DFT results

With DFT-PBE, we obtain for neutral interstitial rubidium (Rbᵢ) in rubidium niobate (RbNbO₃) (#99) (30-atom cell, from the pure elements) a defect formation energy of 3.0 eV.